Calculated properties

With PBEsol+DMFT, we obtain for As2CuO4 (P4/ncc) (remark: not the ground state) a largest lasting moment of a d shell in the paramagnet of 0.823 μB and a largest instantaneous moment of a d shell of 0.934 μB.

Calculations on BaPb3S2Se4Sr2 (C2) with HSE06 hybrid DFT yield a density of 6.030 g/cm³, a mean distance to the nearest neighbour of 3.035 Å, a lattice constant a of 7.631 Å, a lattice constant b of 13.21 Å, a lattice constant c of 7.626 Å and a β of the conventional cell of 109.7 °.

With PBEsol on HSE06 bands+SOC, we obtain for Al2NP (Pmn21) ((001) in-plane biaxial strain of -1.5%) an electron mobility at 300 K (mean over directions) of 494.2 cm²/(V s), an electron mobility at 300 K (in the strained plane, on average) of 505.8 cm²/(V s), an electron mobility at 300 K (normal to the strained plane) of 470.9 cm²/(V s), a hole mobility at 300 K (mean over directions) of 111.7 cm²/(V s), a hole mobility at 300 K (in the strained plane, on average) of 129.5 cm²/(V s) and a hole mobility at 300 K (normal to the strained plane) of 76.22 cm²/(V s).

With HISS, we obtain for Mo2Ge (I4/mmm) a volume of 14.8 Å³/atom.

Calculations on marcasite-type iron diselenide (at a pressure of 4 GPa) with DFT (PBEsol) yield a bulk modulus of 158 GPa. Experimentally, FeSe2 (marcasite type (ferroselite), Pnnm) has a bulk modulus of 121.6 GPa (single crystal, 298 K, second-order Birch-Murnaghan fit to 46 GPa, X-ray diffraction under pressure).

Calculations on AuGeP (R3m) with BEEF-vdW yield a formation energy of -0.12 eV/atom.

Calculations on CaY2SnO6 (R3) (+1.5% biaxial strain in the (10-10) plane) with r²SCAN+rVV10 yield an energy relative to the unstrained cell of 4.036 meV/atom and a mean in-plane stress, positive in tension of 3.117 GPa.

With r2SCAN meta-GGA, we obtain for SSc2 (P-3m1) (+3.6% uniaxial deformation along [1-100]) a volume of 21.2 Å³/atom.